DFT results

compound & symmetry & system & functional & result \\
\hline
CaAg$_2$In & - & film with its surfaces parallel to the (10-10) planes, ca. 8 Å thick, in the ordered crystal's own setting & DFT (PBEsol) & cell parameter a 4.746 Å; b lattice parameter 9.011 Å; average nearest-neighbor distance 2.865 Å; geometric thickness (center to center of the outermost atoms) 6.556 Å \\
Cd3Zn2Se5 & Cm & - & HSE06 hybrid DFT & G$_{VRH}$ 20.53 GPa; VRH Young's modulus 54.71 GPa; Poisson's ratio (Voigt–Reuss–Hill average) 0.332; polycrystalline longitudinal sound velocity 3.888 km s⁻¹; aggregate shear-wave velocity V$_S$ 1.949 km s⁻¹; Θ$_D$ (elastic) 218.3 K \\
monoclinic HfTaSn$_2$S$_8$ & C2/m & - & OFR2 & average DOS within approximately ±0.4 eV of the Fermi level 0.232 states/eV per atom \\
Y2IrNi & Fm-3m & Ca substituting for Y, 1 in 16 & r2SCAN meta-GGA & average DOS within approximately ±0.4 eV of the Fermi level 0.509 states/eV per atom \\